1. homogeneous gas-phase protolytic reaction between Zr(OH)2Cl2 and H2O producing Zr(OH)3Cl and HCl: transition-state theory with Eckart tunneling on PBE0-D3(BJ)//ωB97X-D3(BJ) (remark: the same calculation in ωB97M-V missed its lab check on rates) common logarithm of the high-pressure limiting rate coefficient in cm³ molecule⁻¹ s⁻¹ at 100 °C -16.4, common logarithm of the high-pressure limiting rate coefficient in cm³ molecule⁻¹ s⁻¹ at 200 °C -15.7, common logarithm of the high-pressure limiting rate coefficient in cm³ molecule⁻¹ s⁻¹ at 300 °C -15.2, common logarithm of the high-pressure limiting rate coefficient in cm³ molecule⁻¹ s⁻¹ at 400 °C -14.8
2. 2-atom bismuth nucleus on the clean GaN(10-10) surface, lowest-energy structure found, unreacted with the surface: DFT (PBEsol) (remark: the same calculation in r2SCAN+rVV10 missed its lab check; a cluster changed between flat and heaped in this method) energy per atom to break the cluster up completely into isolated adatoms on the surface 0.80 eV, E_(N−1) + E1 − EN (adsorbed clusters and isolated adatom) 1.61 eV, binding energy per atom relative to free atoms (positive = bound) 3.01 eV
3. m-HfO2, Nb atom occupying a Hf lattice site neighboring a Si atom occupying a Hf lattice site (Nb_Hf–Si_Hf), M_tot = 2 μ_B at q = -1, M_tot = 1 μ_B at q = -2, metastable state at q = -1: HSE06 hybrid DFT (remark: may be a broken-symmetry spin state) configuration coordinate displacement ΔQ for the -1/-2 transition 1.45 amu^½ Å, maximum ionic displacement between the -1 and -2 charge states 0.13 angstrom
4. clean Al(111) single-crystal surface, ordered monolayer of the thiol C11H22S (R-SH → RS* + ½ H2, R = undec-10-enyl), 4.84 × 10¹⁴ molecules/cm², 1 per cell: optB88-vdW on rev-vdW-DF2 geometries (remark: not checked against measurements; noisy by about 0.05 eV) surface work function prior to functionalisation 4.26 eV
5. 4H-SiC, C-on-Si antisite neighboring a Ti atom occupying a Si lattice site (C_Si–Ti_Si), 4H polytype, charge state -1, S = 1/2, both on quasi-cubic Si sites, approximately C1 symmetry: r²SCAN on HSE06 geometries total carbon spin population 0.16 electrons, total silicon spin population 0.18 electrons, total titanium spin population 0.66 electrons
6. amorphous InZnO_x (In/Zn = 1/1), O atom (bonded to 3 In and 1 Zn; 2.14 Å from the defect) at an O vacancy (charge +2; the missing O was bonded to 3 In and 1 Zn; nearest metals In at 2.0 Å, Zn at 2.2 Å, In at 2.4 Å, In at 2.5 Å and In at 3.5 Å): HSE06 on r²SCAN geometries (remark: such values missed their lab check; a learned potential made the glass) electric quadrupole coupling constant C_Q of the O-17 nucleus -3.54 MHz
7. neutral 180° domain wall in SnS-type monolayer PbSnS2 with Sn and S on top and Pb and S at the bottom, started on a row with a lower metal, two walls per 10 cells: DFT-LDA (remark: not checked against measurements; the walls overlap; the wall may be at a saddle, and functionals differ widely) σDW (negative if stripe domains are more stable) 1.61 meV/Å, polar displacement ratio u_max/u0 (peak between walls over uniform layer) 0.32
8. Sb-doped diamond (Fd-3m) with [Sb] = 5.5×10²¹ cm⁻³ (3.12 at.% on C sites), regularly spaced neutral dopants, constrained to the pristine r2SCAN cell, no SO coupling: LAK on r²SCAN geometries (remark: not checked against measurements) Fermi velocity relative to that of the undoped band, corrected for supercell zone folding 0.91, spectral weight of the unfolded band at the Fermi surface 82 %, Sb band character at EF 20 %, site-projected band weight at the Fermi surface (replaced atom, before doping) 3.1 %
9. hydrogenated amorphous silicon (a-Si:H) containing 10% hydrogen (H12Si108 supercell), one Kr atom, at the minimum-energy site of one simulation cell, centre 2.48 Å from the closest atom of the guest-free glass, closest contact Kr···H = 2.69 Å: r²SCAN on r²SCAN+rVV10 geometries (remark: not checked against measurements; a learned potential made the glass) insertion energy (from the gas phase, negative when bound) 0.17 eV
10. Nb/Ni(100) (single adatom): transition-state theory on r²SCAN+rVV10 with RPBE's prefactor (remark: this method missed its lab check on barriers) hopping rate per path in the easiest direction at 25 °C 0.0043 s⁻¹, hopping rate per path in the easiest direction at 100 °C 4.1 s⁻¹, hopping rate per path in the easiest direction at 250 °C 10000 s⁻¹, hopping rate per path in the easiest direction at 400 °C 790000 s⁻¹
11. Ge on Si's site near the interface of HfO2/SiO2 on Si(001), 0.7 Å into the amorphous SiO2 from interface 2, the first interface of SiO2 with HfO2, at a site bonded to 4 O, Fermi level at the VBM of Si, against Ge and Si: HSE06 hybrid DFT (remark: one site in one model; not converged with the cell's size; not checked against measurements) ΔHf (q = 0) 3.68 eV
12. HfSi2 (space group Cmcm), free-standing 1.89 nm thick (110) film, 32 atomic layers, both faces Si-terminated and cut 0.38 Å above the next Si layer, 300 K, current along [001]: PBEsol + non-self-consistent spin-orbit coupling on rescaled r²SCAN geometries (remark: not checked against measurements) ballistic Landauer conductance per width 5.86 G₀/nm, G_ballistic/A 0.241 ×10¹⁵ S/m², ballistic conductance per unit area relative to bulk 0.580, (σ/τ)/(σ/τ)_bulk at equal constant τ 0.290
13. the reaction Al(CH3CH(CH2)CH3)3F* → Al(CH3CH(CH2)CH3)3* + F* on Al-terminated RuAl(100): r²SCAN+rVV10//rev-vdW-DF2 (remark: this method puts whole depositions too far uphill) ΔEr (each adsorbed species calculated separately) 0.44 eV
14. wurtzite BeO containing 50 at.% zinc relative to total cations, fully relaxed, one Be24Zn24O48 SQS, uniform switching through the layered hexagonal (P6_3/mmc) structure: DFT (PBEsol) (remark: the same calculation in r2SCAN+rVV10 missed its lab check; real films switch at far lower fields) intrinsic coercive field from the maximum slope of the switching path, forward 31.8 MV/cm, Ec (intrinsic, max. path slope, backward) 32.2 MV/cm
15. W (space group Pm-3n), A15 structure, in shear on (001) along [110], other stresses relaxed: r2SCAN meta-GGA ΔV/V0 at shear strain γ = 1.4% 0.0 %, ΔV/V0 at shear strain γ = 3.5% 0.0 %, ΔV/V0 at shear strain γ = 7% 0.1 %, ΔV/V0 at shear strain γ = 10.5% 0.3 %, ΔV/V0 at shear strain γ = 14% 0.5 %, ΔV/V0 at shear strain γ = 17.5% 0.8 %
16. tetragonal (P42/nmc) Hf0.5Zr0.5O2 co-doped with Gd on 6.25% and Si on 3.12% of the cation sites, with compensating vacancies on 1.56% of the O sites, zero stress, one Zr15Hf14Gd2SiO63 special quasirandom structure (SQS): r2SCAN meta-GGA (remark: not checked against measurements; the tetragonal cell is distorted, and is tetragonal only on average) average high-frequency dielectric constant ε∞ 4.77